PBEsol ΔSCF on r2SCAN+rVV10 geometries run on bare Cu2O(111), S atom (bonded to H and C, and to Cu of the surface) of intact adsorbed EtSH, coverage 0.81 per nm² (remark: not checked against measurements; another termination may be more stable; the surface is metastable, as it has a lower form; less sure, as electrons probably drifted into a level that the hole pulls down) finished: S 2p3/2 BE shift from S bonded to H and C in ethyl mercaptan vapor = 0.14 eV
HSE06 run on monoclinic ZrO₂, defect pair of a Sc atom occupying a Zr lattice site and a Ta atom occupying a Zr lattice site (ScZr–TaZr), charge -1, spin 1/2, about C1 symmetry, nucleus: O with 1 Ta at 2.17 Å and 3 Zr at 2.17 to 2.28 Å, 2.17 Å from the atom with the most spin finished: ¹⁷O hyperfine coupling (Axx + Ayy + Azz)/3 = 1.68 MHz, ¹⁷O dipolar hyperfine coupling T (A∥ = a_iso + 2T) = -3.31 MHz, eQV_zz/h at the ¹⁷O nucleus = -1.09 MHz, η = 0.67, net spin within the atom's Voronoi cell = 0.034 electrons, p contribution to the site's PAW-sphere spin magnetisation = 0.006 electrons